First-principles data

WN [P63mc] by DFT (PBEsol) -> density of states within about 0.2 eV of the Fermi energy 0.690 states/eV per atom, mean Fermi velocity ⟨v_F⟩ 3.607 10⁵ m/s